Simulation summary

- La/H co-substituted polar orthorhombic ZrO2, La at 6.25% of the cation sublattice and H at 3.12% of the anion sublattice, σ = 0, Zr30La2O62H2 SQS (one configuration), homogeneous P reversal through Pbcm, O anions traversing the metal planes: r²SCAN+rVV10 (remark: not checked against measurements) energy barrier for polarization reversal 125.4 meV per formula unit, energy difference between the reversed and initial states at fixed dopant positions 0.0 meV per formula unit, P_s along c (ΔP/2) 65.1 μC cm⁻²
- polar Pca2₁ phase of HfO2 with 3.12 cat.% Mg and 3.12 cat.% W, σ = 0, Hf30MgWO64 SQS (one configuration), homogeneous P reversal through Pbcm, O anions traversing the metal planes: HSE06 on r²SCAN+rVV10 geometries (remark: not checked against measurements) energy barrier for polarization reversal 193.2 meV per formula unit
- polar Pca2₁ phase of ZrO2 with 6.25 cat.% La and 6.25 cat.% Ta, uniform switching through the tetragonal structure, (001) film, ε_biax = 0%, one quasirandom Zr28La2Ta2O64 cell: r²SCAN+rVV10 (remark: not checked against measurements) energy barrier for polarization reversal 32.2 meV per formula unit, energy difference between the reversed and initial states at fixed dopant positions -6.7 meV per formula unit, P_s along c (ΔP/2) 50.9 μC cm⁻²
- wurtzite AlN alloyed with Be and Sn at 25% and 25% of the cation sites, respectively, zero stress, one Al24Be12Sn12N48 SQS supercell, best unconstrained minimum-energy path found for switching 48 f.u.: r2SCAN (remark: not checked against measurements) energy barrier for polarization reversal 70.2 meV per formula unit
- o-ZrO2 (Pca2₁, polar), (101) film, in-plane biaxial strain -1%, best (lowest) unconstrained path found for reversing P in 32 f.u.: r²SCAN+rVV10 (remark: not checked against measurements; its saddle is one of uniform reversal) energy barrier for polarization reversal 46.1 meV per formula unit
- wurtzite AlN alloyed with Zn and Si at 16.7% and 16.7% of the cation sites, respectively, (0001)-oriented film at -2% biaxial strain, single Al32Zn8Si8N48 special quasirandom structure, lowest unconstrained polarization-switching path found for 48 formula units: LDA (remark: not checked against measurements) energy barrier for polarization reversal 99.3 meV per formula unit
- polar orthorhombic (Pca21) Hf0.5Zr0.5O2 with Ca on 6.25% of the cation sites and compensating vacancies on 3.12% of the O sites, (111) film at +2% biaxial strain, one quasi-random Hf15Zr15Ca2O62 cell, lowest unconstrained path found for polarization reversal in 32 formula units: PBEsol (remark: not checked against measurements) energy barrier for polarization reversal 24.7 meV per formula unit
- wurtzite AlN alloyed with Mg and Zr at 8.33% and 8.33% of the cation sites, respectively, biaxially strained (+1%) (0001) film, single Al40Mg4Zr4N48 SQS, coherent polarization reversal through the layered hexagonal phase: LDA (remark: not checked against measurements) energy barrier for polarization reversal 223.5 meV per formula unit, energy difference between the reversed and initial states at fixed dopant positions 1.8 meV per formula unit, P_s along c (ΔP/2) 118.0 μC cm⁻²
- Y-substituted wurtzite AlN (8.33% cation-site substitution), biaxially strained (-1%) (0001) film, single Al44Y4N48 SQS, coherent polarization reversal through the layered hexagonal phase: r2SCAN (remark: not checked against measurements) energy barrier for polarization reversal 486.8 meV per formula unit, energy difference between the reversed and initial states at fixed dopant positions 0.6 meV per formula unit
- wurtzite AlN alloyed with Ca and Ti at 16.7% and 16.7% of the cation sites, respectively, biaxially strained (-1%) (0001) film, single Al32Ca8Ti8N48 SQS, coherent polarization reversal through the layered hexagonal phase: PBEsol (remark: not checked against measurements) energy barrier for polarization reversal 356.7 meV per formula unit, energy difference between the reversed and initial states at fixed dopant positions -5.0 meV per formula unit, P_s along c (ΔP/2) 123.1 μC cm⁻²
- substoichiometric polar Pca2_1 HfO2 with uncompensated oxygen vacancies occupying 3.12% of the O sublattice, (001) thin film, ε_biaxial = -2%, Hf32O62 supercell, coherent switching by interchange of the polar and spacer layers: PBEsol (remark: not checked against measurements) energy barrier for polarization reversal 77.1 meV per formula unit, energy difference between the reversed and initial states at fixed dopant positions 9.8 meV per formula unit, P_s along c (ΔP/2) 60.9 μC cm⁻²
- wurtzite GaN alloyed with Zn and Zr at 8.33% and 8.33% of the cation sites, respectively, (0001)-oriented film at 0% biaxial strain, single Ga40Zn4Zr4N48 special quasirandom structure, lowest unconstrained polarization-switching path found for 48 formula units: PBEsol (remark: not checked against measurements) energy barrier for polarization reversal 96.5 meV per formula unit
- wurtzite GaN alloyed with Zn and Ge at 12.5% and 12.5% of the cation sites, respectively, zero stress, one Ga36Zn6Ge6N48 SQS supercell, best unconstrained minimum-energy path found for switching 48 f.u.: HSE06 on r²SCAN+rVV10 geometries (remark: not checked against measurements) energy barrier for polarization reversal 100.5 meV per formula unit
- polar orthorhombic (Pca21) Hf0.5Zr0.5O2 with Sr on 3.12% of the cation sites and compensating vacancies on 1.56% of the O sites, (111) epitaxial film, biaxial strain of 0%, alloy modelled by one Zr16Hf15SrO63 SQS, spatially uniform switching where the spacer layers turn polar and the polar layers turn into spacers: r2SCAN (remark: not checked against measurements) energy barrier for polarization reversal 56.8 meV per formula unit, energy difference between the reversed and initial states at fixed dopant positions 19.0 meV per formula unit, P_s along c (ΔP/2) 47.3 μC cm⁻²
- polar orthorhombic (Pca21) Hf0.5Zr0.5O2 with Y on 12.5% of the cation sites and compensating vacancies on 3.12% of the O sites, (111) film, +2% biaxial strain, Hf14Zr14Y4O62 SQS cell, homogeneous polarization switching via Pbcm with O crossing the cation planes: PBEsol (remark: not checked against measurements; the polar phase is strongly distorted) energy barrier for polarization reversal 180.7 meV per formula unit, energy difference between the reversed and initial states at fixed dopant positions 16.3 meV per formula unit, P_s along c (ΔP/2) 73.9 μC cm⁻²
- polar Pca2₁ phase of HfO2 with 6.25 cat.% Y and 6.25 cat.% Nb, (001) epitaxial film, biaxial strain of 0%, alloy modelled by one Hf28Y2Nb2O64 SQS, spatially uniform switching where the spacer layers turn polar and the polar layers turn into spacers: LDA (remark: not checked against measurements) energy barrier for polarization reversal 63.6 meV per formula unit, energy difference between the reversed and initial states at fixed dopant positions -1.4 meV per formula unit, P_s along c (ΔP/2) 56.5 μC cm⁻²
- wurtzite Al0.75Sc0.25N with Ca on 4.17% of the cation sites and Hf on 4.17% of the cation sites, stress-free, one quasi-random Al32Sc12Hf2Ca2N48 cell, uniform polarization reversal through the layered hexagonal structure: HSE06 on r²SCAN+rVV10 geometries (remark: not checked against measurements) energy barrier for polarization reversal 99.2 meV per formula unit
- polar Pca2₁ phase of HfO2 with 6.25 cat.% Mg and 12.5 cat.% Nb, zero stress, one Hf26Nb4Mg2O64 SQS supercell, best unconstrained minimum-energy path found for switching 32 f.u.: r²SCAN+rVV10 (remark: not checked against measurements) energy barrier for polarization reversal 56.3 meV per formula unit
- polar Pca2₁ phase of Hf0.5Zr0.5O2 with 3.12 cat.% Ba and 3.12 cat.% W, zero stress, one Hf15Zr15BaWO64 SQS supercell, best unconstrained minimum-energy path found for switching 32 f.u.: HSE06 on r²SCAN+rVV10 geometries (remark: not checked against measurements) energy barrier for polarization reversal 29.3 meV per formula unit
- o-Hf0.5Zr0.5O2 (Pca2₁, polar), (101)-oriented film at 0% biaxial strain, single Hf16Zr16O64 special quasirandom structure, lowest unconstrained polarization-switching path found for 32 formula units: PBEsol (remark: not checked against measurements) energy barrier for polarization reversal 56.6 meV per formula unit
- wurtzite AlN with Y on 33.3% of the cation sites, (0001) film at +3% biaxial strain, one quasi-random Al32Y16N48 cell, uniform polarization reversal through the layered hexagonal structure: LDA (remark: not checked against measurements) energy barrier for polarization reversal 158.0 meV per formula unit, energy difference between the reversed and initial states at fixed dopant positions 0.9 meV per formula unit
- La/H co-substituted polar orthorhombic Hf0.5Zr0.5O2, La at 6.25% of the cation sublattice and H at 3.12% of the anion sublattice, σ = 0, Hf15Zr15La2O62H2 SQS (one configuration), homogeneous P reversal through Pbcm, O anions traversing the metal planes: r²SCAN+rVV10 (remark: not checked against measurements) energy barrier for polarization reversal 140.0 meV per formula unit, energy difference between the reversed and initial states at fixed dopant positions 1.3 meV per formula unit, P_s along c (ΔP/2) 65.4 μC cm⁻²
- polar Pca2₁ phase of HfO2 with 3.12 cat.% Ca and 6.25 cat.% Ta, σ = 0, Hf29Ta2CaO64 SQS (one configuration), homogeneous P reversal through Pbcm, O anions traversing the metal planes: r²SCAN+rVV10 (remark: not checked against measurements) energy barrier for polarization reversal 163.6 meV per formula unit, energy difference between the reversed and initial states at fixed dopant positions -0.1 meV per formula unit, P_s along c (ΔP/2) 67.9 μC cm⁻²
- polar orthorhombic (Pca21) HfO2 with Sn on 6.25% of the cation sites, uniform switching through the tetragonal structure, (001) film, ε_biax = 0%, one quasirandom Hf30Sn2O64 cell: r2SCAN (remark: not checked against measurements) energy barrier for polarization reversal 81.0 meV per formula unit, energy difference between the reversed and initial states at fixed dopant positions 0.8 meV per formula unit, P_s along c (ΔP/2) 50.1 μC cm⁻²
- Lu-substituted wurtzite GaN (33.3% cation-site substitution), biaxially strained (+2%) (0001) film, single Ga32Lu16N48 SQS, coherent polarization reversal through the layered hexagonal phase: LDA (remark: not checked against measurements) energy barrier for polarization reversal 240.2 meV per formula unit, energy difference between the reversed and initial states at fixed dopant positions 1.3 meV per formula unit, P_s along c (ΔP/2) 102.3 μC cm⁻²
- polar Pca2₁ phase of Hf0.5Zr0.5O2 with 6.25 cat.% Ge and 6.25 cat.% Ce, σ = 0, Hf14Zr14Ge2Ce2O64 SQS (one configuration), homogeneous P reversal through Pbcm, O anions traversing the metal planes: r2SCAN (remark: not checked against measurements) energy barrier for polarization reversal 162.1 meV per formula unit, energy difference between the reversed and initial states at fixed dopant positions -5.9 meV per formula unit, P_s along c (ΔP/2) 79.1 μC cm⁻²
- polar orthorhombic (Pca21) ZrO2 with Ga on 6.25% of the cation sites and compensating vacancies on 1.56% of the O sites, (111) epitaxial film, biaxial strain of +1%, alloy modelled by one Zr30Ga2O63 SQS, spatially uniform switching where the spacer layers turn polar and the polar layers turn into spacers: PBEsol (remark: not checked against measurements) energy barrier for polarization reversal 30.5 meV per formula unit, energy difference between the reversed and initial states at fixed dopant positions 24.1 meV per formula unit, P_s along c (ΔP/2) 42.5 μC cm⁻²
- polar orthorhombic (Pca21) ZrO2 with S on 6.25% of the anion sites, stress-free, Zr32O60S4 cell, uniform polarization reversal with oxygen crossing the cation planes, through Pbcm: LDA (remark: not checked against measurements) energy barrier for polarization reversal 67.2 meV per formula unit, energy difference between the reversed and initial states at fixed dopant positions -0.3 meV per formula unit, P_s along c (ΔP/2) 51.9 μC cm⁻²
- wurtzite AlN with Zn on 16.7% of the cation sites and Zr on 16.7% of the cation sites, (0001) film at -1% biaxial strain, one quasi-random Al32Zn8Zr8N48 cell, uniform polarization reversal through the layered hexagonal structure: r2SCAN (remark: not checked against measurements) energy barrier for polarization reversal 379.6 meV per formula unit, energy difference between the reversed and initial states at fixed dopant positions -7.9 meV per formula unit, P_s along c (ΔP/2) 124.5 μC cm⁻²
- ferroelectric orthorhombic HfO2 (space group Pca21) with 3.12% of the anion sites occupied by N and 3.12% by H, Hf32O60N2H2 cell relaxed to zero stress, spatially uniform P reversal passing through the tetragonal configuration: r²SCAN+rVV10 (remark: not checked against measurements) energy barrier for polarization reversal 78.8 meV per formula unit, energy difference between the reversed and initial states at fixed dopant positions 15.1 meV per formula unit, P_s along c (ΔP/2) 50.7 μC cm⁻²
- N-substituted o-Hf0.5Zr0.5O2 (Pca2₁, polar) with N on 3.12% of anion sites and compensating vacancies on 1.56% of O sites, (111) film, 0% biaxial strain, Hf16Zr16O61N2 SQS cell, homogeneous polarization switching via Pbcm with O crossing the cation planes: HSE06 on r²SCAN+rVV10 geometries (remark: not checked against measurements) energy barrier for polarization reversal 194.5 meV per formula unit
- polar orthorhombic (Pca21) ZrO2 with Mg on 6.25% of the cation sites and compensating vacancies on 3.12% of the O sites, (111)-oriented film at 0% biaxial strain, single Zr30Mg2O62 special quasirandom structure, lowest unconstrained polarization-switching path found for 32 formula units: PBEsol (remark: not checked against measurements) energy barrier for polarization reversal 10.7 meV per formula unit